DFT results

Y8CN3 [R-3m, #166], La_Y defect (next to 3 N), 1 in 32 / SevenNet-l3i5 (machine-learned potential) / substitutional energy 0.47 eV
Ca3SiO [Imma, #74], S_O defect, 1 in 6 / r2SCAN+D4 / substitutional energy 3.38 eV
1T-HfTe2 [P-3m1], Ru substituting for Hf, 1 in 9 / hybrid DFT (HSE06) (remark: doubtful: it includes the strain energy of another functional's geometry) / substitutional energy 3.01 eV
MgPd7Sb2As2 [C2/m, #12], P_As defect, 1 in 8 / r2SCAN+rVV10+SOC (remark: doubtful: it includes the strain energy of another functional's geometry) / substitutional energy -0.27 eV
Cu4Zn3 [I4/mmm], Mg substituting for Zn (next to 6 Cu and 8 Zn), 1 in 15 / PET-OMAD-S (machine-learned potential) / substitutional energy 0.04 eV
Sc4AgCu [P4/mmm, #123], Pt_Cu defect, 1 in 4 / DFT (PBEsol) / substitutional energy -2.13 eV
In3Ga3SeTe5 [Cm], Pb substituting for Ga (site 2 of 3), 1 in 9 / HSE06+D3(BJ) (remark: doubtful) / substitutional energy 1.52 eV
YBiO3 [C2/c], Sn substituting for Bi, 1 in 8 / DFT (r2SCAN) / substitutional energy 0.41 eV
L12 Ni3Ge [Pm-3m], Bi substituting for Ge, 1 in 8 / hybrid DFT (HSE06) / substitutional energy 1.70 eV
chalcopyrite silver gallium telluride, Ni_Ag defect, 1 in 8 / DFT (r2SCAN) / substitutional energy 0.61 eV
KB6 [Pm-3m], Cl substituting for B, 1 in 24 / DFT (r2SCAN) / substitutional energy 0.93 eV
D022 TaPd3 [I4/mmm], Ti substituting for Ta, 1 in 9 / hybrid DFT (HSE06) / substitutional energy -0.60 eV
Ti5Cu3 [P4/mmm], Mg substituting for Ti (site 2 of 3), 1 in 20 / r2SCAN+rVV10 / substitutional energy 1.03 eV
Mg3Hg2Se5 [I-4m2, #119], Sb_Se defect (next to 4 Hg), 1 in 25 / hybrid DFT (HSE06) (remark: doubtful: a missing or small moment may come from starting with too little spin, or none) / substitutional energy 1.91 eV
wolframite-type scandium niobate [P2/c, #13], Hf_Sc defect, 1 in 4 / DFT (LDA) (remark: doubtful: it includes the strain energy of another functional's geometry) / substitutional energy 0.76 eV
NaTePO5 [P-1, #2], S_O defect (site 5 of 5), 1 in 20 / SevenNet-0 (machine-learned potential) / substitutional energy 3.19 eV
BaSrCaFeO6 [F-43m], Sc substituting for Ca, 1 in 4 / hybrid DFT (HSE06) (remark: doubtful: it includes the strain energy of another functional's geometry) / substitutional energy -4.67 eV
Ga2Al4AsSb5 [P3m1, #156], Si_Al defect (site 2 of 4), 1 in 16 / vdW-DF3-opt1 (remark: doubtful: it includes the strain energy of another functional's geometry) / substitutional energy 1.32 eV
MoNi5 [F-43m, #216], W_Mo defect, 1 in 4 / SevenNet-l3i5 (machine-learned potential) / substitutional energy -0.17 eV
Zr3Nb2CN4 [Cm], Ti substituting for Nb (next to 3 C and 3 N), 1 in 6 / DFT (LDA) (remark: doubtful: it includes the strain energy of another functional's geometry) / substitutional energy -0.96 eV
Ca2BiS [R-3m, #166], O_S defect, 1 in 7 / hybrid DFT (HSE06) / substitutional energy -1.08 eV
PtTe [R-3m, #166], Sn_Te defect, 1 in 14 / MACE-MPA-0 (machine-learned potential) (remark: doubtful: it includes the strain energy of another functional's geometry) / substitutional energy 0.15 eV
NbSiSe [P4/nmm, #129], Ga_Si defect, 1 in 8 / HSE06+D3(BJ) / substitutional energy 0.51 eV
laurite (ruthenium disulfide), Cl_S defect, 1 in 16 / DFT (PBEsol) / substitutional energy 1.30 eV